Calculated properties

At the DFT (r2SCAN) level, As1 Sb1 U1 [P4/nmm] shows a density of states N(E) averaged over approximately E_F ± 0.4 eV of 0.890 states/eV per atom and a maximum local spin moment of 1.993 μ_B. According to DFT (r2SCAN), vanadium on the Mn site in Co1 Ge1 Mn1 [P6₃/mmc] (8.33% V substitution) (remark: doubtful) has a density of states N(E) averaged over approximately E_F ± 0.4 eV of 0.581 states/eV per atom, a spin polarization near the Fermi level of -12.09 %, a total spin magnetic moment of the cell of 43.71 μ_B and a maximum local spin moment of 3.469 μ_B. According to rMS-RPBEl, ordered Ta₂.₅Nb₀.₅S₄ [Pm] has a density of states N(E) averaged over approximately E_F ± 0.4 eV of 0.389 states/eV per atom. At the DFT (PBEsol) level, Al2 Co1 Cu2 [I4/mmm] shows a density of states N(E) averaged over approximately E_F ± 0.4 eV of 0.796 states/eV per atom, a spin polarization near the Fermi level of -52.50 % and a maximum local spin moment of 1.454 μ_B. At the DFT (r2SCAN) level, TaRuCoPt [Pmmm] shows a density of states N(E) averaged over approximately E_F ± 0.4 eV of 0.644 states/eV per atom. According to DFT (r2SCAN), N2 Si1 Ti4 [Cmcm] has a density of states N(E) averaged over approximately E_F ± 0.4 eV of 0.492 states/eV per atom. At the DFT (PBEsol) level, Co1 F6 Hf1 [Fm3̄m] shows a density of states N(E) averaged over approximately E_F ± 0.4 eV of 0.514 states/eV per atom, a spin polarization near the Fermi level of -100 % and a maximum local spin moment of 2.645 μ_B. At the r²SCAN+rVV10 level, Mo1 N3 Ti2 [P4/mmm] shows a density of states N(E) averaged over approximately E_F ± 0.4 eV of 0.689 states/eV per atom. According to DFT (PBEsol), a neutral vacancy on the Zn sublattice in Ba1 Pt1 Zn1 [P6₃/mmc] (24-atom supercell) (remark: doubtful) has a density of states N(E) averaged over approximately E_F ± 0.4 eV of 0.409 states/eV per atom. At the DFT (r2SCAN) level, a neutral Mo vacancy in WMoGe2Si2 [P4/mmm] (24-atom cell) shows a density of states N(E) averaged over approximately E_F ± 0.4 eV of 0.203 states/eV per atom. According to DFT (r2SCAN), Hg substituting for Ga in TaPd9Ga2 [P4/mmm] (1 in 8) has a density of states N(E) averaged over approximately E_F ± 0.4 eV of 0.476 states/eV per atom. According to DFT (PBEsol), Au2 Nb5 Zr1 [P4̄m2] has a density of states N(E) averaged over approximately E_F ± 0.4 eV of 1.065 states/eV per atom and a ΔH_mix relative to Nb₃Au (Pm3̄n) and Zr₃Au (Pm3̄n) of 3.321 meV per atom. At the DFT (r2SCAN) level, Y on the Ta site in theta-tantalum mononitride [P6̄m2] (1/18 substitution) shows a density of states N(E) averaged over approximately E_F ± 0.4 eV of 0.241 states/eV per atom. At the r²SCAN+rVV10 level, a neutral vacancy on the Mn sublattice in Mn3 Nb2 Rh1 [P6₃/mmc] (36-atom supercell) shows a density of states N(E) averaged over approximately E_F ± 0.4 eV of 1.049 states/eV per atom. According to DFT (LDA), beta-molybdenum diboride [R3̄m] has a density of states N(E) averaged over approximately E_F ± 0.4 eV of 0.298 states/eV per atom. According to GFN1-xTB (tight binding), C1 Si11 [P4̄m2] has a density of states N(E) averaged over approximately E_F ± 0.4 eV of 0.075 states/eV per atom.